1. non-crystalline In–Ga–Zn oxide with [In]:[Ga]:[Zn] = 1:2:1, In atom (neighbours O at 2.06, 2.07, 2.17 and 2.29 Å; H at 1.77 Å; nearest metal Ga at 3.07 Å; 1.77 Å from the defect) at an O vacancy holding two H (charge 0; as two H on metals; the missing O was bonded to 3 In; nearest metals In at 2.1 Å, In at 2.1 Å, In at 2.1 Å, Ga at 3.2 Å and Zn at 3.7 Å): HSE06 ΔSCF on r2SCAN geometries (remark: not checked against measurements; a learned potential made the glass) In 3d XPS binding energy shift vs. the mean over In atoms in the defect-free film 0.14 eV
2. amorphous Al2O3 film on amorphous InGaZn4O7, In atom (bonded to 5 O at 2.04 to 2.40 Å; 6.6 Å into the amorphous InGaZn4O7 from the interface) in a stack: PBEsol ΔSCF on HSE06 geometries (remark: atoms' shifts narrowly missed their lab check; one small model of the interface) In 3d binding energy shift relative to the average inside the amorphous InGaZn4O7 0.06 eV, initial-state component of the indium 3d chemical shift from the mean peak position inside the amorphous InGaZn4O7 0.07 eV, screening contribution to the In 3d binding energy shift relative to the average in the amorphous InGaZn4O7 interior -0.01 eV
3. non-crystalline In–Ga–Zn oxide with [In]:[Ga]:[Zn] = 3:1:1, In atom (with a share of the trapped electrons; neighbours O at 2.11, 2.24, 2.27 and 2.31 Å; nearest metal In at 2.85 Å; 1.9 Å from the defect) at an O vacancy (charge 0; the missing O was bonded to 4 In; nearest metals In at 1.9 Å, In at 2.0 Å, In at 2.6 Å, In at 2.6 Å and In at 3.6 Å): HSE06 ΔSCF on r2SCAN geometries (remark: not checked against measurements; a learned potential made the glass) In 3d XPS binding energy shift vs. the mean over In atoms in the defect-free film -0.10 eV
4. c-indium(III) oxide, substitutional Zn on the In site next to interstitial H, charge 0, on the In site with 6 O at 2.13 to 2.23 Å, atom: In with 6 O at 2.12 to 2.50 Å, 3.4 Å from the defect: HSE06 ΔSCF on r2SCAN geometries (remark: such values missed their lab check, which had only other elements) In 3d binding energy shift with respect to the corresponding site in the pristine bulk 0.25 eV, In 3d core-level shift with respect to the site-averaged pristine bulk value 0.26 eV
5. amorphous form of InGaZnO4, In atom (neighbours O at 2.04, 2.07, 2.08, 2.19 and 2.27 Å; nearest metal Ga at 2.92 Å; 2.31 Å from the defect) at an O vacancy (charge +2; the missing O was bonded to 2 In and 1 Ga; nearest metals In at 2.3 Å, Ga at 2.9 Å, In at 3.0 Å, Ga at 3.7 Å and Ga at 3.8 Å): r2SCAN ΔSCF (remark: not checked against measurements; a learned potential made the glass; without the cell's charged background, about 0.2 eV higher per unit of positive charge) In 3d XPS binding energy shift vs. the mean over In atoms in the defect-free film 0.09 eV
6. non-crystalline In–Ga–Zn oxide with [In]:[Ga]:[Zn] = 2:1:3, In atom (with a share of the trapped electrons; neighbours O at 2.14, 2.21 and 2.30 Å; nearest metal Zn at 2.83 Å; 2.73 Å from the defect) at interstitial H (charge -1; as a hydroxyl; nearest metals Zn at 2.5 Å, Zn at 2.5 Å, Zn at 2.6 Å, In at 2.7 Å and In at 2.7 Å): r2SCAN ΔSCF (remark: not checked against measurements; a learned potential made the glass; metals trap two of the electrons, and in HSE06 such forms are almost never as stable as charge +1; includes a lasting rearrangement of the glass; without the cell's charged background, about 0.2 eV higher per unit of positive charge) In 3d XPS binding energy shift vs. the mean over In atoms in the defect-free film -0.38 eV
7. Al2O3 on In0.5Ga0.5As(001) (As-term.), In atom (bonded to 4 As at 2.58 to 2.84 Å; 2.3 Å into the In0.5Ga0.5As from the interface) in a stack: HSE06 ΔSCF (remark: atoms' shifts narrowly missed their lab check; one small model of the interface; the alloy is an ordered stand-in) In 3d core-level shift with respect to the mean binding energy in the In0.5Ga0.5As interior 0.18 eV
8. non-crystalline In–Ga–Zn oxide with [In]:[Ga]:[Zn] = 1:1:2, In atom (with a share of the trapped electrons; neighbours O at 2.17, 2.19, 2.23 and 2.28 Å; nearest metal Zn at 2.66 Å; 1.89 Å from the defect) at an O vacancy (charge 0; the missing O was bonded to 1 In, 1 Ga and 2 Zn; nearest metals Zn at 1.6 Å, In at 1.9 Å, Zn at 2.3 Å, Ga at 2.5 Å and Zn at 3.2 Å): LAK ΔSCF on r2SCAN geometries (remark: not checked against measurements; a learned potential made the glass; it may ionize in a larger cell; includes a lasting rearrangement of the glass) In 3d XPS binding energy shift vs. the mean over In atoms in the defect-free film -0.58 eV